DFT results

DFT-PBEsol predicts that a neutral Zn vacancy (site 1 of 2) in MgCdZn6O8 (P3m1) (32-atom cell, from the pure elements) has a ΔEf of 5.56 eV.

optB88-vdW predicts that a neutral Cl vacancy (V_Cl) (site 2 of 3) in TaCl₄ (C2/m, monoclinic) (supercell of 40 atoms, under chlorine-rich conditions) (remark: doubtful: it includes the strain energy of another functional's geometry) has a ΔEf of 3.50 eV.

DFT-PBEsol gives a neutral P vacancy (V_P) in LiEuPSe₄ (Ama2, orthorhombic) (28-atom cell, chemical potentials of the pure elements) a ΔEf of 1.34 eV.

PET-OMat-S (machine-learned potential) predicts that a neutral Zn vacancy (V_Zn) in Y₆RhZn (C2/m, monoclinic) (32-atom cell, chemical potentials of the pure elements) has a ΔEf of 0.73 eV.

DFT-HSE06 gives a neutral Pb antisite on the Te site (Pb_Te) (next to 6 Pb) in MgPb₃Se₂Te₂ (R3m, rhombohedral) (32-atom cell, chemical potentials of the pure elements) (remark: doubtful: it includes the strain energy of another functional's geometry) a ΔEf of 2.66 eV.

vdW-DF-cx predicts that a neutral Sn antisite on the Mg site (Sn_Mg) (8-fold site) in Mg₆CoSn₂ (P-62m, hexagonal) (27-atom cell, chemical potentials of the pure elements) (remark: doubtful: it includes the strain energy of another functional's geometry) has a ΔEf of -0.40 eV.

DFT-r2SCAN predicts that the neutral Cu self-interstitial (Cuᵢ) in Mg₁₄CuAl (P-6m2, hexagonal) (48-atom cell, chemical potentials of the pure elements) has a ΔEf of 0.27 eV.

DFT-HSE06 gives a neutral Se vacancy (V_Se) (next to 3 Cr and 1 Zn) in Zn₂Cr₃GaSe₈ (R-3m, rhombohedral) (28-atom cell, chemical potentials of the pure elements) (remark: not the ground state; doubtful: it includes the strain energy of another functional's geometry) a ΔEf of 2.75 eV.

PET-OMat-S (machine-learned potential) predicts that a neutral La-on-Cu antisite (4-fold site) in La2PdCu3Al4 (P-4m2) (40-atom cell, from the pure elements) has a ΔEf of 1.20 eV.

MS-B86bl predicts that a neutral Xe interstitial (Xeᵢ) in Hf₅IrGa₂ (Fmmm, orthorhombic) (32-atom cell, chemical potentials of the pure elements) (remark: doubtful: it includes the strain energy of another functional's geometry) has a ΔEf of 7.94 eV.

DFT-HSE06 gives a neutral Y antisite on the In site (Y_In) in YScAgIn (F-43m, cubic) (32-atom cell, chemical potentials of the pure elements) (remark: doubtful: it includes the strain energy of another functional's geometry) a ΔEf of 3.26 eV.

DFT-PBEsol gives a neutral Co vacancy (V_Co) in Co₃AuSb₁₂ (R-3, rhombohedral) (32-atom cell, chemical potentials of the pure elements) a ΔEf of 1.49 eV.